Calculated properties

triclinic AlGdO5Ti (P-1) | r²SCAN+U (on a learned potential's structures, which DFT didn't relax again where its forces were small, with any size correction from that potential's own relaxations) (remark: here with no correction for the supercell's size) | Em(V_O) along the lowest-barrier path 1.62 eV
orthorhombic silicon carbide (Pnnm) | HSE06 | computed smallest direct gap 3.75 eV; vs observed: SiC (cubic, F-43m): smallest direct gap = 6.0 eV (300 K)
NiAs-type platinum monobismuthide (P63/mmc) | r²SCAN | shear modulus 32 GPa | Young's modulus E 88 GPa
trigonal BiCuO18Sr5Ti5 (P3) | r²SCAN | atomic volume 12.0 Å³/atom